| Crystal | Symmetry | Method | Result |
|---|---|---|---|
| KCO2N6 | P-1 | r2SCAN | energy above hull 694 meV/atom; cohesive energy 4.29 eV/atom; density 2.13 g/cm³ |
| FeN | F-43m | r2SCAN | electron density of states mass 0.94 m_e; effective density of conduction states at 300 K 2.3e+19 per cm³; distance to the next conduction band of its spin 0.77 eV; hole mass 0.68 m_e; hole density of states mass 1.7 m_e; effective density of valence states at 300 K 5.5e+19 per cm³ |